Calculated properties

trigonal ScCrBr6 in P-31c, #163 by r2SCAN+U+rVV10 -> hull distance 12 meV per atom, crystal density 4.20 g/cm3